Calculated properties

[HSE06] Hf8C3N4 (C2/m), Sn substituting for Hf (next to 1 C and 4 N), 1 in 16: substitution energy = 5.47 eV
[HSE06] trigonal GeSi5C5Sn (P3, no. 143), Al atom occupying a Si lattice site (Al_Si) (site 1 of 3), site fraction 1/15 (remark: doubtful: it includes the strain energy of another functional's geometry): substitution energy = 1.34 eV
[HSE06] rhombohedral HfNb3O6 (R-3, no. 148), As atom occupying an O lattice site (As_O) (3-fold site), site fraction 1/24 (remark: doubtful: two programs disagree under PBEsol): substitution energy = 7.06 eV
[SevenNet-0 (machine-learned potential)] monoclinic BaZnIn4 (P2_1/m, no. 11), Eu atom occupying a Ba lattice site (Eu_Ba), site fraction 1/4: substitution energy = 0.14 eV
[r²SCAN] zinc-blende BeSe (F-43m), Cr substituting for Be, 1 in 27: substitution energy = 1.90 eV
[r²SCAN] tetragonal TiRhPtAu (I-4m2, no. 119), Li atom occupying an Au lattice site (Li_Au), site fraction 1/8: substitution energy = -0.43 eV
[r²SCAN] orthorhombic Cu2CdSiS4 (Pmn2_1, no. 31), Co atom occupying a Cd lattice site (Co_Cd), site fraction 1/4: substitution energy = 0.71 eV
[PBEsol] monoclinic Ba2CaMoO6 (C2/m, no. 12), S atom occupying an O lattice site (S_O) (4-fold site), site fraction 1/18: substitution energy = 3.07 eV
[PBEsol] alpha′-Ag3In (Pm-3m), Pt substituting for In, 1 in 8 (remark: doubtful): substitution energy = 0.14 eV
[r²SCAN] tetragonal LaRh2B2N (I4/mmm, no. 139), S atom occupying a N lattice site (S_N), site fraction 1/5: substitution energy = 0.94 eV
[LDA] G-phase Ti6Ni7Al16, Si atom occupying an Al lattice site (Si_Al) (12-fold site), site fraction 1/16 (remark: doubtful: it includes the strain energy of another functional's geometry): substitution energy = -0.55 eV
[HSE06] CaMg8 (I4/mmm), Cd substituting for Mg (next to 1 Ca and 11 Mg), 1 in 24: substitution energy = -0.29 eV
[MACE-MPA-0 (machine-learned potential)] tetragonal HfZr2NbN4 (P4/mmm, no. 123), Na atom occupying a Zr lattice site (Na_Zr), site fraction 1/8: substitution energy = 2.17 eV
[PET-OMat-S (machine-learned potential)] Ru3Sn7 (Im-3m), Sb substituting for Sn (4-fold site), 1 in 28: substitution energy = -0.02 eV
[r²SCAN] monoclinic Ag3SF2 (C2/m, no. 12), Se atom occupying a S lattice site (Se_S), site fraction 1/5 (remark: doubtful: it includes the strain energy of another functional's geometry): substitution energy = 0.15 eV
[r²SCAN] hexagonal LaRh6Si4 (P-6m2, no. 187), Ga atom occupying a Si lattice site (Ga_Si) (8-fold site), site fraction 1/12: substitution energy = 0.66 eV